Calculated properties

[ωB97M-V/SMD//B3LYP-D4] the aqueous cleavage of the Si-Si bond of Si(OH)-Si across the dimer of a nine-atom cage cut from Si(100) and capped with H (a cluster model of silicon) by HF2⁻, 3 further explicit waters, etchant at 1 mol/L, associative path (remark: this method missed its lab check): gas-phase electronic part of the Gibbs energy barrier at 25 °C = -112.7 kJ/mol, continuum solvation part of the Gibbs energy barrier at 25 °C = 97.6 kJ/mol, zero-point part of the Gibbs energy barrier at 25 °C = 6.6 kJ/mol, thermal enthalpy part of the Gibbs energy barrier at 25 °C = -1.7 kJ/mol, entropic (-TΔS) part of the Gibbs energy barrier at 25 °C = 59.9 kJ/mol
[ωB97M-V/SMD//B3LYP-D4] Ge–Si bond cleavage in Ge(SiH3)(OH)2-SiH3 (SiGe cluster model) by two HF molecules in aqueous solution, 3 more waters included explicitly, 1 mol dm⁻³ etchant with its components already associated, proceeds directly with no adduct (remark: this method missed its lab check; ωB97M-V's barriers for Ge and SiGe are far above those from measured etch rates): gas-phase electronic part of the Gibbs energy barrier at 25 °C = 97.9 kJ/mol, continuum solvation part of the Gibbs energy barrier at 25 °C = -5.9 kJ/mol, zero-point part of the Gibbs energy barrier at 25 °C = 3.0 kJ/mol, thermal enthalpy part of the Gibbs energy barrier at 25 °C = -2.5 kJ/mol, entropic (-TΔS) part of the Gibbs energy barrier at 25 °C = 59.2 kJ/mol
[ωB97M-V/SMD//B3LYP-D4] H3O⁺-assisted hydrolytic Si–C bond rupture in aqueous medium (Si(OH)3-CH2SiH3 cluster for SiC or SiCO), 2 extra explicit H2O, [etchant] = 1 M, dissociative mechanism (remark: this method missed its lab check; probably too high, as the hydronium must stay beside the bond): gas-phase electronic part of the Gibbs energy barrier at 25 °C = 39.9 kJ/mol, continuum solvation part of the Gibbs energy barrier at 25 °C = 58.5 kJ/mol, zero-point part of the Gibbs energy barrier at 25 °C = 0.8 kJ/mol, thermal enthalpy part of the Gibbs energy barrier at 25 °C = -1.4 kJ/mol, entropic (-TΔS) part of the Gibbs energy barrier at 25 °C = 52.7 kJ/mol
[ωB97M-V/SMD//B3LYP-D4] aqueous cleavage of the Si-O bond of Si(OH)-O at a corner of the prism Si6O9, on the edge between its two triangles, whose other corners bear H (a cluster model of SiO2) by H3PO4, 3 additional explicit H₂O, etchant at 1 mol L⁻¹, associative reaction path (remark: this method missed its lab check): gas-phase electronic part of the Gibbs energy barrier at 25 °C = -46.1 kJ/mol, continuum solvation part of the Gibbs energy barrier at 25 °C = 69.3 kJ/mol, zero-point part of the Gibbs energy barrier at 25 °C = 1.7 kJ/mol, thermal enthalpy part of the Gibbs energy barrier at 25 °C = -2.5 kJ/mol, entropic (-TΔS) part of the Gibbs energy barrier at 25 °C = 64.5 kJ/mol
[ωB97M-V/SMD//B3LYP-D4] aqueous-phase attack of the HF2⁻ ion that cleaves the Si–N bond of Si(NH2)3-NH2 (a cluster representing silicon nitride), 3 additional explicit H₂O, etchant at 1 mol L⁻¹, associative reaction path (remark: this method missed its lab check; ωB97M-V's Si-N barriers are far below those from measured etch rates): gas-phase electronic part of the Gibbs energy barrier at 25 °C = -3.2 kJ/mol, continuum solvation part of the Gibbs energy barrier at 25 °C = -37.6 kJ/mol, zero-point part of the Gibbs energy barrier at 25 °C = 21.0 kJ/mol, thermal enthalpy part of the Gibbs energy barrier at 25 °C = -1.1 kJ/mol, entropic (-TΔS) part of the Gibbs energy barrier at 25 °C = 52.7 kJ/mol
[ωB97M-V/SMD//B3LYP-D4] aqueous cleavage of the Si-O bond of Si(CH=CH2)(OH)2-OSiH3 (a cluster model of a low-k film or a silane's monolayer) by water (helped by H3PO4), 3 additional explicit H₂O, etchant at 1 mol L⁻¹, associative reaction path (remark: this method missed its lab check): gas-phase electronic part of the Gibbs energy barrier at 25 °C = -53.3 kJ/mol, continuum solvation part of the Gibbs energy barrier at 25 °C = 69.8 kJ/mol, zero-point part of the Gibbs energy barrier at 25 °C = 7.5 kJ/mol, thermal enthalpy part of the Gibbs energy barrier at 25 °C = -8.4 kJ/mol, entropic (-TΔS) part of the Gibbs energy barrier at 25 °C = 74.8 kJ/mol
[ωB97M-V/SMD//B3LYP-D4] aqueous cleavage of the Si-O bond of SiF3-OB(OH)3⁻ (a cluster model of borosilicate glass) by HF with H3O⁺, 3 additional explicit water molecules, 1 M preassociated etchant, associative pathway (remark: this method missed its lab check): gas-phase electronic part of the Gibbs energy barrier at 25 °C = 30.0 kJ/mol, continuum solvation part of the Gibbs energy barrier at 25 °C = -6.6 kJ/mol, zero-point part of the Gibbs energy barrier at 25 °C = 0.8 kJ/mol, thermal enthalpy part of the Gibbs energy barrier at 25 °C = -0.5 kJ/mol, entropic (-TΔS) part of the Gibbs energy barrier at 25 °C = 1.9 kJ/mol
[ωB97M-V/SMD//B3LYP-D4] the aqueous cleavage of the Ge-H bond of Ge(SiH3)2F-H (a cluster model of SiGe) by F⁻, 3 further explicit waters, etchant at 1 mol/L, associative path (remark: this method missed its lab check; ωB97M-V's barriers for Ge and SiGe are far above those from measured etch rates): gas-phase electronic part of the Gibbs energy barrier at 25 °C = 43.2 kJ/mol, continuum solvation part of the Gibbs energy barrier at 25 °C = 57.2 kJ/mol, zero-point part of the Gibbs energy barrier at 25 °C = -6.9 kJ/mol, thermal enthalpy part of the Gibbs energy barrier at 25 °C = -3.8 kJ/mol, entropic (-TΔS) part of the Gibbs energy barrier at 25 °C = 63.7 kJ/mol